Calculated properties

rVV10+SOC run on TaNTe (P4/nmm, #129), with the lattice vectors of UNTe finished: N(E) within ~0.2 eV of E_F = 0.526 states/eV per atom